Computed values

| Compound | System | Method | Remark | Result |
|---|---|---|---|---|
| vacancy-compensated Gd-doped Pca2₁ Hf<sub>0.5</sub>Zr<sub>0.5</sub>O<sub>2</sub>, Gd on 12.5% of cation sites and vacancies on 3.12% of O sites | (001) film at -2% biaxial strain, one quasi-random Hf14Zr14Gd4O62 cell, uniform polarization reversal with oxygen crossing the cation planes, through Pbcm | HSE06 on r2SCAN+rVV10 geometries | 4f levels left out | calculated band gap E<sub>g</sub> (at the transition state) 4.8 eV |
| conversion of the ring species cyclo[C(CH<sub>3</sub>)CH<sub>2</sub>CH<sub>2</sub>CH<sub>2</sub>CH]* to cyclo[C(CH<sub>3</sub>)CH<sub>2</sub>CH<sub>2</sub>CHCH]* with release of H* onto Ir(100) | - | r2SCAN+rVV10//rev-vdW-DF2 | the same calculation in rev-vdW-DF2 missed its lab check | reaction barrier measured from the adsorbed reactant 0.35 eV; energy of the activated complex relative to the reactant in the gas phase -1.78 eV |